First-principles data

B1 yttrium nitride, -1.6% biaxial strain in the (110) plane by revM06 => computed band gap 2.63 eV [lab value: unstrained YN (Fm-3m): band gap = 1.5 eV]
ordered Au2SiTe0.5Se2.5 (Cm, no. 8) by HSE06 hybrid DFT => heat of formation -0.15 eV/atom
Nb2Ti3V4 (P-3m1, no. 164) by DFT (PBEsol) => softest optical mode frequency at q = 0 (negative if unstable) 78.08 cm^-1
Li8In (I4/mmm, no. 139), on the lattice of Li8Ag by r2SCAN meta-GGA => mean distance to the closest neighbouring atom 2.881 Å, average nearest-neighbor distance at the 12-coordinate In site 2.922 Å
Mo2RhNi (Pmmn) by MACE-MPA-0 (machine-learned potential) => softest optical mode frequency at q = 0 (negative if unstable) 81.27 cm^-1
CaCu2Se4 (I41/a), at 1 GPa by DFT (PBEsol) => mean atomic volume 21.7 A^3/atom
Sc6In2ON (P4/mmm, no. 123) by BLYP => computed band gap 0.00 eV
ordered Hf0.5Zr0.5N (P-6m2, no. 187) by r2SCAN meta-GGA => mean atomic volume 11.8 A^3/atom
ordered MnIn0.5Al0.5 (P4/mmm, no. 123) by HSE03 (remark: doubtful: the cells may differ in a second way, such as a distortion that only some of them made, so their differences needn't come from the stated change) => largest single-site spin moment (m_max) 3.681 Bohr magnetons
Fe2Co5 (R-3m, no. 166) by r2SCAN meta-GGA => volumetric mass density 8.642 g/cm3, mean distance to the closest neighbouring atom 2.482 Å, cell length a 2.501 Å, c lattice constant 43.23 Å, average nearest-neighbor distance at the 12-coordinate Fe site 2.536 Å
ZnTe (F-43m), +3.6% shear strain between [110] and [001] by MACE-MPA-0+D3(BJ) (machine-learned potential) => total energy per atom referenced to zero strain 3.372 meV atom⁻¹, τ_shear 1.048 GPa
ordered Cd0.75Mg0.25Se (R3m, no. 160) by HSE06 hybrid DFT => volumetric mass density 4.963 g/cm3, mean distance to the closest neighbouring atom 2.628 Å, cell length a 4.313 Å, c lattice constant 42.20 Å, average nearest-neighbor distance at the 4-coordinate Mg site 2.600 Å
Y5AuIn4 (P4/mmm, no. 123) by PET-OMat-S (machine-learned potential) => mean atomic volume 26.0 A^3/atom
Lu3O (P6_3/mcm, no. 193) by optB86b-vdW => N(E) within ~0.2 eV of EF 0.944 states/eV per atom
Co2N (dicobalt nitride) (Pbcn, no. 60) by DFT (PBEsol) => heat of formation -0.06 eV/atom
KHBr2 (I4/mcm, no. 140), +4.5% shear strain between [001] and [100] by G0W0+BSE => index of refraction n at a wavelength of 589 nm accounting for electron-hole attraction 1.772
PtPdGe2 (Pmn2_1, no. 31) by r2SCAN meta-GGA => longest Pt–neighbour distance in the first coordination sphere 3.007 Å
Mn5CoNi (R3m), +1% biaxial strain in the (0001) plane by r2SCAN meta-GGA => N(E) within ~0.2 eV of EF 1.363 states/eV per atom, total energy per atom referenced to zero strain 4.027 meV atom⁻¹, direction-averaged in-plane stress σip (positive for tension) 5.969 GPa
Zr2TiVS8 (P-3m1, no. 164), at 1 GPa by HSE06+D3(BJ) => mean atomic volume 18.8 A^3/atom
Sr3Sc2O6 (I4/mmm, no. 139) by WC => heat of formation -3.36 eV/atom
rock-salt TlCl (Fm-3m), +1% biaxial strain in the (110) plane by DFT (PBEsol) => softest optical mode frequency at q = 0 (negative if unstable) 68.06 cm^-1, average high-frequency dielectric constant 4.611, directionally averaged long-wavelength refractive index 2.147 [lab value: unstrained TlCl (CsCl type, Pm-3m): electronic permittivity = 5.1 (infrared reflectivity oscillator fit); unstrained TlCl (Pm-3m): refractive index = 2.193 (single crystal)]
C3Si (Pmma, no. 51), +4.5% biaxial strain in the (001) plane by GFN1-xTB (tight binding) => total energy per atom referenced to zero strain 50.40 meV atom⁻¹, direction-averaged in-plane stress σip (positive for tension) 20.47 GPa
Y2Hf3NbRh6 (I4mm, no. 107) by PET-OMat-S (machine-learned potential) (remark: without LO-TO splitting) => highest phonon wavenumber at q = 0 (without LO–TO splitting) 181 cm^-1
HfTa2VC3 (R3m, no. 160) by r2SCAN meta-GGA => mean atomic volume 12.1 A^3/atom